DFT results

1. MoSn3S8 in P-6m2: PBE+D3(BJ) formation energy from the elements -0.37 eV atom⁻¹
2. VHf2N3 in P21/m, NM calculation: DFT (LDA) (remark: doubtful: it includes the strain energy of another functional's geometry) total energy referenced to the ferromagnetically initialised calculation -48.77 meV per V atom